Calculated properties

crystal & case & method & remark & electronic energy of the quartet relative to the sextet [eV] \\
\hline
gaseous Mo(CO)(N2)⁺ & sextet, cation of: carbonyl(dinitrogen)molybdenum & PBE0-D3(BJ)//ωB97X-D3(BJ) & - & 0.53 \\
gaseous Mo(O2CH)2⁻ & sextet, rearranged, anion of: bis(formato)molybdenum & B2GP-PLYP-D3(BJ)//ωB97X-D3(BJ) & a ground state's spin is unsure & 0.33 \\
gaseous MoCl(NCMe) & name: (acetonitrile)chloromolybdenum & ωB97M-V//ωB97X-D3(BJ) & a ground state's spin is unsure & 0.07 \\
gaseous MoFCl⁻ & sextet, anion of: chlorofluoromolybdenum & r2SCAN-D4//ωB97X-D3(BJ) & - & 0.87 \\